formula	system	functional	remark	activation barrier (from the start of the path) [eV]	overall barrier (largest rise from any state to a later one, desorption included) [eV]
α-cristobalite SiO2(101) surface with 4.9 single silanol groups/nm²	reaction O-AlMe2* + OH → O-AlMe(CH2)* + H2O (hydrogen abstraction by a radical; following O-H* + AlMe3 → O-AlMe2* + CH4; the grafted Al is bonded to one O and one OH of the surface), calculated in a cell of 1.63 square nanometers	r2SCAN+rVV10	not checked against measurements; no saddle was found	0.00	0.21